DFT results

HSE06 hybrid DFT run on oxygen vacancy with added NH near the interface of amorphous SiO₂ on β-Ga₂O₃(-201), 1.0 Å into β-Ga₂O₃ from interface 1 (remark: one site in one model; shallow levels aren't counted; the passivant doesn't stay bonded at the defect) finished: stable charge with the Fermi level at the VBM of β-Ga₂O₃ = 1 e, stable charge state at E_F = CBM of β-Ga₂O₃ = 0.00 e